DFT results

β-Li3N; diffusion Monte Carlo on cohesion (with LDA's fixed nodes, against r2SCAN+rVV10); change in cohesive energy on going from DFT to diffusion QMC -0.04 eV per atom
Li3PS4 (space group #215); r2SCAN+rVV10; heat of formation -1.04 eV per atom